transition-state theory on rev-vdW-DF2//r²SCAN+rVV10 run on clean Cu(111), reaction SiMe2(tBu)(NMe2) → C8H20NSi* + H* (by C-H scission; SiMe2(tBu)(NMe2) = (tert-butyl)(dimethylamino)dimethylsilane), 0.88 nm² supercell, gas pressure 10 Pa (remark: this method missed its lab check on sticking probabilities; assumes that the H is carried off) finished: common logarithm of the net per-site reaction rate in s⁻¹ at 150 °C, competition from other reactions ignored = -3.5, common logarithm of the net per-site reaction rate in s⁻¹ at 250 °C, competition from other reactions ignored = -3.2, common logarithm of the net per-site reaction rate in s⁻¹ at 350 °C, competition from other reactions ignored = -3.0, common logarithm of the net per-site reaction rate in s⁻¹ at 450 °C, competition from other reactions ignored = -2.7
transition-state theory on rev-vdW-DF2//r²SCAN+rVV10 run on amorphous SiO2 with 4.1 OH per nm², reaction O-H* + MoOCl4 → O-MoOCl3* + HCl at a full inhibitor layer of butylphosphonic acid (bound by BuPO3H2 + OH* → PC4H10O3* + H2O; 3.4 per nm²), less one molecule per cell,, 1.45 nm² cell, gas at 10 Pa (remark: not checked against measurements; one patch of a glass that a learned potential made; the slab has a lower form; with estimated vibrations) finished: common logarithm of the net per-site reaction rate in s⁻¹ at 250 °C, competition from other reactions ignored = -10.0, common logarithm of the net per-site reaction rate in s⁻¹ at 400 °C, competition from other reactions ignored = -8.0, common logarithm of the net per-site reaction rate in s⁻¹ at 550 °C, competition from other reactions ignored = -6.7
transition-state theory on optB88-vdW//r²SCAN+rVV10 run on amorphous MoO3 with 4.1 × 10¹⁴ OH/cm² (model of Mo native oxide), reaction Hacac → acac* + H* (by O-H scission; Hacac = acetylacetone (enol)), 1.46 nm² supercell, gas pressure 10 Pa (remark: r2SCAN+rVV10 missed its lab check on sticking probabilities; a structure isn't fully relaxed; one patch of a glass that a learned potential made; the product can fall back, so it assumes a further step that takes 1 s; the product is barely a minimum; with estimated vibrations) finished: common logarithm of the net per-site reaction rate in s⁻¹ at 150 °C, competition from other reactions ignored = -6.6, common logarithm of the net per-site reaction rate in s⁻¹ at 250 °C, competition from other reactions ignored = -8.1, common logarithm of the net per-site reaction rate in s⁻¹ at 350 °C, competition from other reactions ignored = -9.2, common logarithm of the net per-site reaction rate in s⁻¹ at 450 °C, competition from other reactions ignored = -9.9
transition-state theory on r²SCAN+rVV10 run on amorphous Ta2O5 with 4.7 OH/nm², reaction MoCl5 → MoCl4* + Cl* at a full inhibitor layer of butylphosphonic acid (bound by BuPO3H2 + OH* → PC4H10O3* + H2O; 4.7 per nm²), 1.27 nm² supercell, gas pressure 10 Pa (remark: not checked against measurements; from a constrained structure, not a true saddle; one patch of a glass that a learned potential made; the final products' energy is unknown; the slab has a lower form; with estimated vibrations) finished: common logarithm of the net per-site reaction rate in s⁻¹ at 250 °C, competition from other reactions ignored = -46.2, common logarithm of the net per-site reaction rate in s⁻¹ at 400 °C, competition from other reactions ignored = -35.9, common logarithm of the net per-site reaction rate in s⁻¹ at 550 °C, competition from other reactions ignored = -29.3
transition-state theory on HSE06-D3(BJ)//r²SCAN+rVV10 run on amorphous HfO2 with 6.7 OH per nm², reaction [C2H5O]* + Hf(OtBu)4 → OtBu* + [C2H5O]Hf(OtBu)3 (Hf(OtBu)4 = tetrakis(tert-butoxo)hafnium) at a full inhibitor layer of ethanol (bound by EtOH + OH* → C2H5O* + H2O; 5.9 per nm²), 1.19 nm² cell, gas at 10 Pa (remark: not checked against measurements; crowded by its periodic images; from a constrained structure, not a true saddle; in the adsorbed product the ligand only bridges to the surface; one patch of a glass that a learned potential made; the constraint may raise the top; the separated products may be too high; with estimated vibrations) finished: common logarithm of the net per-site reaction rate in s⁻¹ at 150 °C, competition from other reactions ignored = -33.3, common logarithm of the net per-site reaction rate in s⁻¹ at 250 °C, competition from other reactions ignored = -28.5, common logarithm of the net per-site reaction rate in s⁻¹ at 350 °C, competition from other reactions ignored = -25.3
transition-state theory on rev-vdW-DF2//r²SCAN+rVV10 run on clean Ru(0001), reaction SiMe2(nBu)(NMe2) → C8H20NSi* + H* (by C-H scission; SiMe2(nBu)(NMe2) = butyl(dimethylamino)dimethylsilane), 1.01 nm² supercell, gas pressure 10 Pa (remark: this method missed its lab check on sticking probabilities; assumes that the H is carried off; crowded by its periodic images) finished: common logarithm of the net per-site reaction rate in s⁻¹ at 150 °C, competition from other reactions ignored = 4.3, common logarithm of the net per-site reaction rate in s⁻¹ at 250 °C, competition from other reactions ignored = 4.3, common logarithm of the net per-site reaction rate in s⁻¹ at 350 °C, competition from other reactions ignored = 4.2, common logarithm of the net per-site reaction rate in s⁻¹ at 450 °C, competition from other reactions ignored = 4.1
transition-state theory on r²SCAN+rVV10 run on clean C54-TiSi2(001) surface, reaction C3H9Si* + H2O → C3H10Si + OH* at a full inhibitor layer of (dimethylamino)trimethylsilane (bound by SiMe3(NMe2) → SiC3H9* + C2H6N*; 1.3 per nm²), 1.57 nm² supercell, gas pressure 10 Pa (remark: this method missed its lab check on layers' densities and losses; the slab has a lower form; with estimated vibrations) finished: common logarithm of the net per-site reaction rate in s⁻¹ at 150 °C, competition from other reactions ignored = 3.1, common logarithm of the net per-site reaction rate in s⁻¹ at 250 °C, competition from other reactions ignored = 2.7, common logarithm of the net per-site reaction rate in s⁻¹ at 350 °C, competition from other reactions ignored = 2.5, common logarithm of the net per-site reaction rate in s⁻¹ at 450 °C, competition from other reactions ignored = 2.3
transition-state theory on r²SCAN+rVV10 run on bare W(110), reaction SiMe2(nOct)(NMe2) → SiC11H26N* + CH3* (SiMe2(nOct)(NMe2) = (dimethylamino)dimethyl(octyl)silane), 1.48 nm² cell, gas at 10 Pa (remark: this method missed its lab check on sticking probabilities; crowded by its periodic images; with estimated vibrations) finished: common logarithm of the net per-site reaction rate in s⁻¹ at 150 °C, competition from other reactions ignored = 4.2, common logarithm of the net per-site reaction rate in s⁻¹ at 250 °C, competition from other reactions ignored = 4.2, common logarithm of the net per-site reaction rate in s⁻¹ at 350 °C, competition from other reactions ignored = 4.2, common logarithm of the net per-site reaction rate in s⁻¹ at 450 °C, competition from other reactions ignored = 4.1
transition-state theory on rev-vdW-DF2//r²SCAN+rVV10 run on a-Si3N4 with 4.3 NH2/nm² and 4.3 NH/nm², reaction Ru(tmm)(CO)3 → Ru(tmm)(CO)2* + CO (Ru(tmm)(CO)3 = tricarbonyl(trimethylenemethane)ruthenium) at a full inhibitor layer of benzenethiol (bound by PhSH + NH2* → C6H5S* + NH3; 3.4 per nm²), 1.16 nm² supercell, gas pressure 10 Pa (remark: not checked against measurements; a higher saddle may lie on the way; from a constrained structure, not a true saddle; its edge-sharing tetrahedra may be unusually reactive; one patch of a glass that a learned potential made; the slab has a lower form; with estimated vibrations) finished: common logarithm of the net per-site reaction rate in s⁻¹ at 150 °C, competition from other reactions ignored = -32.9, common logarithm of the net per-site reaction rate in s⁻¹ at 250 °C, competition from other reactions ignored = -26.7, common logarithm of the net per-site reaction rate in s⁻¹ at 350 °C, competition from other reactions ignored = -22.4
transition-state theory on r²SCAN+rVV10 run on amorphous Al2O3 with 7.2 OH/nm², reaction O-H* + AlMe3 → O-AlMe2* + CH4 (AlMe3 = trimethylaluminium) at a full inhibitor layer of bis(dimethylamino)dimethylsilane (bound by SiMe2(NMe2)2 + H* → SiC4H12N* + C2H7N; 1.8 per nm²), less one molecule per cell,, 1.11 nm² supercell, gas pressure 10 Pa (remark: not checked against measurements; one patch of a glass that a learned potential made; the slab has a lower form; with estimated vibrations) finished: common logarithm of the net per-site reaction rate in s⁻¹ at 150 °C, competition from other reactions ignored = 4.0, common logarithm of the net per-site reaction rate in s⁻¹ at 250 °C, competition from other reactions ignored = 4.4, common logarithm of the net per-site reaction rate in s⁻¹ at 350 °C, competition from other reactions ignored = 4.4
transition-state theory on r²SCAN+rVV10 run on hydroxylated monoclinic ZrO2(-111), with 4.5 bridging OH per nm², reaction hexyne → C6H10* (in which its C bonds to the surface's O; hexyne = 3-hexyne), 1.33 nm² cell, gas at 10 Pa (remark: this method missed its lab check on sticking probabilities; the product can fall back, so it assumes a further step that takes 1 s; with estimated vibrations) finished: common logarithm of the net per-site reaction rate in s⁻¹ at 150 °C, competition from other reactions ignored = -10.5, common logarithm of the net per-site reaction rate in s⁻¹ at 250 °C, competition from other reactions ignored = -11.4, common logarithm of the net per-site reaction rate in s⁻¹ at 350 °C, competition from other reactions ignored = -12.0, common logarithm of the net per-site reaction rate in s⁻¹ at 450 °C, competition from other reactions ignored = -12.4
transition-state theory on rev-vdW-DF2//r²SCAN+rVV10 run on amorphous TiO2 with 4.1 OH/nm², reaction O-[C5H13O2Si]* + Hf(NMe2)4 → O-Hf(NMe2)3* + [C5H13O2Si]NMe2* (Hf(NMe2)4 = tetrakis(dimethylamido)hafnium) at a full inhibitor layer of trimethoxy(propyl)silane (bound by Si(nPr)(OMe)3 + H* → SiC5H13O2* + CH4O; 2.0 per nm²), less one molecule per cell,, 1.46 nm² supercell, gas pressure 10 Pa (remark: not checked against measurements; an unconfirmed saddle; one patch of a glass that a learned potential made; other bonds change too; the product can fall back, so it assumes a further step that takes 1 s; with estimated vibrations) finished: common logarithm of the net per-site reaction rate in s⁻¹ at 150 °C, competition from other reactions ignored = -14.6, common logarithm of the net per-site reaction rate in s⁻¹ at 250 °C, competition from other reactions ignored = -14.8, common logarithm of the net per-site reaction rate in s⁻¹ at 350 °C, competition from other reactions ignored = -15.5
transition-state theory on optB88-vdW//r²SCAN+rVV10 run on clean (100) surface of TiN, reaction [C5H7O2]* + Ru(C6H6)(chd) → [C5H7O2]Ru(C6H6)* + chd (Ru(C6H6)(chd) = (benzene)(1,3-cyclohexadiene)ruthenium) at a full inhibitor layer of acetylacetone (enol) (bound by Hacac → C5H7O2* + ½ H2; 3.4 per nm²), 1.78 nm² supercell, gas pressure 10 Pa (remark: not checked against measurements; from a constrained structure, not a true saddle; its electronic state is in doubt; the final products' energy is unknown; with estimated vibrations) finished: common logarithm of the net per-site reaction rate in s⁻¹ at 150 °C, competition from other reactions ignored = -56.8, common logarithm of the net per-site reaction rate in s⁻¹ at 250 °C, competition from other reactions ignored = -46.2, common logarithm of the net per-site reaction rate in s⁻¹ at 350 °C, competition from other reactions ignored = -38.9
transition-state theory on HSE06-D3(BJ)//r²SCAN+rVV10 run on amorphous WO3 with 4.1 OH/nm² (model of the native oxide on W), reaction Hf(NMe2)4 → HfC8H24N4(H2)* (in which the surface's O-H bond parts, with what it took from the surface in brackets; Hf(NMe2)4 = tetrakis(dimethylamido)hafnium) at a full inhibitor layer of (dimethylamino)trimethylsilane (bound by SiMe3(NMe2) + H* → SiC3H9* + C2H7N; 2.7 per nm²), less one molecule per cell,, 1.46 nm² supercell, gas pressure 10 Pa (remark: not checked against measurements; an unconfirmed saddle; one patch of a glass that a learned potential made; the product can fall back, so it assumes a further step that takes 1 s; with estimated vibrations) finished: common logarithm of the net per-site reaction rate in s⁻¹ at 150 °C, competition from other reactions ignored = -14.4, common logarithm of the net per-site reaction rate in s⁻¹ at 250 °C, competition from other reactions ignored = -15.3, common logarithm of the net per-site reaction rate in s⁻¹ at 350 °C, competition from other reactions ignored = -15.8
transition-state theory on rev-vdW-DF2//r²SCAN+rVV10 run on bare Mo(110), reaction EtI → I* + C2H5* (EtI = iodoethane), 1.12 nm² cell, gas at 10 Pa (remark: this method missed its lab check on sticking probabilities; a lower path may exist; with estimated vibrations) finished: common logarithm of the net per-site reaction rate in s⁻¹ at 150 °C, competition from other reactions ignored = 4.3, common logarithm of the net per-site reaction rate in s⁻¹ at 250 °C, competition from other reactions ignored = 4.3, common logarithm of the net per-site reaction rate in s⁻¹ at 350 °C, competition from other reactions ignored = 4.2, common logarithm of the net per-site reaction rate in s⁻¹ at 450 °C, competition from other reactions ignored = 4.2